{"compound": "YSc2S2 (yttrium scandium sulfide)", "space_group": "R-3m", "method": "HSE06", "calculated E_g [eV]": 0.0}
{"compound": "intermetallic Sc4Pd9Al24", "space_group": "P-1", "method": "r2SCAN", "calculated E_g [eV]": 0.0}